DFT results

Q: What does DFT (r2SCAN) give for the (111) surface of A15 Mo3Si [Pm-3n]?
A: The surface formation energy is 3.05 J/m².

Task: estimate the r2SCAN, against HSE06's band edges result for a cobalt substitutional on indium in bixbyite indium oxide [Ia3̄].
Answer: position of the defect's donor level below E_CBM 1.12 eV, trap depth of the deepest defect level, relative to the nearest band edge 1.12 eV, defect emission peak energy 1.03 eV and classical energy barrier to non-radiative capture at the defect 0.59 eV